DFT results

PBE0@PBE predicts that LaBiAl2O6 (R32) has a calculated smallest direct gap of 4.633 eV.
In the lab, SrSe (Fm-3m) shows a smallest direct gap of 4.47 eV (NaCl type, single crystal, 2 K, direct gap at X point). HSE06+D3(BJ) gives rock-salt strontium monoselenide a calculated smallest direct gap of 3.771 eV.